DFT results

| Formula | Space group | Case | Method | Remark | Zr-91 spin-dipolar hyperfine constant A_dip (A∥ = A_iso + 2A_dip) [MHz] |
|---|---|---|---|---|---|
| baddeleyite (zirconium dioxide) | - | complex formed by a Cl-for-O substitution and a vacant O site, charge -2, spin 1/2, on the O site with 4 Zr at a mean 2.21 Å and the O site with 3 Zr at a mean 2.09 Å, about C1 symmetry, nucleus: Zr with 7 O at 2.06 to 2.25 Å, 3.44 Å from the atom with the most spin | hybrid DFT (HSE06) | hardly checked against measurements for such a metal; the orbital term is left out, and may be large; the isotropic part lacks core polarization | 0.34 |
| HfZrO4 | Pc | interstitial N, polar orthorhombic phase, Hf and Zr in alternate (001) planes, charge +2, spin 1/2, about C1 symmetry, nucleus: Zr with 6 O at 2.06 to 2.25 Å and 1 N at 2.16 Å, 2.16 Å from the atom with the most spin | r2SCAN on HSE06 geometries | the isotropic part lacks core polarization; in a test radical the isotropic part was over 25% off the all-electron value | -0.46 |